When Ca₃Zn₂Ge₄(0 1 0) surface (C2/m) (4.2 Å thin film) is calculated with DFT-r2SCAN, the surface energy γ is 0.94 J/m2.